Computed values

| Formula | Symmetry | Method | Result |
|---|---|---|---|
| Li4 Si2 Zn1 | R-3m, No. 166 | r²SCAN+rVV10, from the Fermi surface | mean plasma frequency 3.16 eV |
| Ga4 Lu1 Ti2 | I4/mmm, No. 139 | DFT (r2SCAN) | largest atomic moment 0.73 μB; magnetisation 0.00 T; size of the spin polarisation at Fermi level 0.0 %; lead of parallel spins over the best other order -12 meV per magnetic atom |
| beta-LaSc3(BO3)4 | R32 | r²SCAN, static, by perturbation theory | powder-averaged static d 1.61 pm/V; largest static d for like polarisations 2.34 pm/V |
| K1 Sc1 Se2 | R-3m, No. 166 | HSE06, on the structure from r²SCAN | electronic permittivity in HSE06 5.42 |